Within r2SCAN meta-GGA, a neutral Ag-site vacancy (V_{Ag}) in Mg₂AgGeTe₄ (space group I4̄2m, tetragonal) (supercell size: 32 atoms) is found to have a near-Fermi-level density of states (DOS, window half-width ≈ 0.4 eV) of 0.260 states/eV per atom. Within HSE06 hybrid DFT, Mg substituting for Zn (Mg_{Zn}) in ZnSiO₃ (space group Pnc2, orthorhombic) (1/8 substitution) is found to have a calculated widest DOS gap near the Fermi level EF of 4.915 eV and a calculated highest occupied to lowest unoccupied eigenvalue gap of 4.915 eV. Within rev-vdW-DF2, Se₂O (space group C2, monoclinic) is found to have an absorption edge at α = 10 μm⁻¹ of 1.691 eV, a power reflection coefficient at 589 nm of 42.66 %, an extinction coefficient at 589 nm of 1.405 and an extinction coefficient at 193 nm of 1.327. LiSrP (space group P6̄m2, hexagonal) was studied in HISS, where its calculated direct gap Eg,dir equals 2.080 eV. Within PBEsol+DMFT, the (001) facet of CaNiSi₂ (space group Cmcm, orthorhombic) (7.8-Å-thick slab) is found to have a largest long-lived d-shell local moment in the paramagnetic state of 0.056 μ_B, a largest instantaneous d-shell moment m_inst of 0.978 μ_B and an effective mass enhancement of 1.084. Within r2SCAN meta-GGA, TaFeGe (space group Pnma, orthorhombic) is found to have a near-Fermi-level density of states (DOS, window half-width ≈ 0.4 eV) of 0.671 states/eV per atom. Bi substituting for Pb (Bi_{Pb}) in Pb₂AlNbO₆ (space group Fm3̄m, cubic) (1/8 substitution) was studied in DFT (PBEsol) (remark: doubtful), where its net spin magnetic moment per cell equals 0.482 μ_B and its largest on-site spin moment equals 0.062 μ_B. The (100) facet of Ti₆CN₂O₃ (space group C2/m, monoclinic) (6.4-Å-thick slab) was studied in PBEsol+DMFT, where its calculated energy gap equals 0.00 eV. The (112̄0) facet of VNiGa (space group P6̄m2, hexagonal) (10.1-Å-thick slab) was studied in HSE03, where its work function Φ equals 4.69 eV. A neutral Li interstitial in In3Al2NP4 (space group Cm) (30-atom cell, from the pure elements) was studied in r2SCAN+D3(BJ) (remark: doubtful: it includes the strain energy of another functional's geometry), where its ΔEf equals -0.13 eV. Within HSE06 hybrid DFT, a neutral Sr-site vacancy (V_{Sr}) in Na₂SrO₂ (space group P3̄m1, trigonal) (45-atom supercell, referenced to the pure elements) (remark: doubtful: it includes the strain energy of another functional's geometry) is found to have a ΔEf of 8.63 eV. A neutral S-site vacancy (V_{S}) (site 2 of 3) in ordered Hf₀.₅Zr₀.₅S₀.₇₅Se₁.₂₅ (space group P1, triclinic) (48-atom supercell, referenced to the pure elements) was studied in r2SCAN+rVV10, where its ΔEf equals 3.96 eV. The (001) facet of SrMg₄Ag₂ (space group P4₂/mnm, tetragonal) (6.8-Å-thick slab) was studied in SCAN+rVV10, where its calculated energy gap equals 0.00 eV. Within r2SCAN meta-GGA, Ca substituting for Sr (Ca_{Sr}) in BaSrPtZn (space group R3m, rhombohedral) (1/7 substitution) is found to have a lattice parameter a of 4.467 Å, a lattice parameter c of 24.37 Å, an average nearest-neighbor distance at the 6-coordinate dopant site of 3.101 Å and a relative change in mean atomic volume of -0.900 %. The (100) facet of MgTl₂SiSe₄ (space group I4̄2m, tetragonal) (7.9-Å-thick slab) was studied in r2SCAN meta-GGA, where its valence band maximum below the vacuum level equals 6.07 eV. Neutral F in an interstitial position (Fᵢ) in Ga₆P₃As₂Sb (space group Pm, monoclinic) (24-atom supercell, referenced to the pure elements) was studied in DFT (PBEsol), where its ΔEf equals -1.81 eV.